Computed values

- Ba2CuCd4Al3 in P-4m2: HSE06 (remark: doubtful: it includes the strain energy of another functional's geometry) ΔH$_f$ -0.18 eV/atom
- ZrHfCu in P4/mmm, No. 123: PET-OMat-S (machine-learned potential) ΔH$_f$ -0.15 eV/atom
- Zr$_6$FeSb$_2$ in P$\bar{6}$2m, No. 189: r2SCAN ΔH$_f$ -0.53 eV/atom
- InGa$_3$Sb$_2$As$_2$ in P3m1, No. 156: PET-OMAD-S (machine-learned potential) ΔH$_f$ -0.14 eV/atom